Computed values

Compound; Space group; Case; Method; Theoretical Eg [eV]
WTi5C6; C2/m; (100) surface, 6.4 Å film; DFT-LDA; 0.00